First-principles data

When Na2CuCoF7 (space group C2/c) (transition: Néel) is calculated with HSE06 fit to orders, the molecular-field Néel point (HSE06 fit to ordered spin states) is 116 K, the Curie-Weiss temperature from HSE06 energy mapping is -27 K, the magnon band width W_mag (HSE06 fit to spin configurations) is 71 meV and the HSE06 magnon velocity vm by the energy-mapping method is 5.1 km/s.
When Mn2Fe2OsF15 (space group C2/c) (transition: Néel) is calculated with HSE06 fit to orders, the molecular-field Néel point (HSE06 fit to ordered spin states) is 381 K, the Curie-Weiss temperature from HSE06 energy mapping is -392 K, the magnon band width W_mag (HSE06 fit to spin configurations) is 50 meV and the HSE06 magnon velocity vm by the energy-mapping method is 14.4 km/s.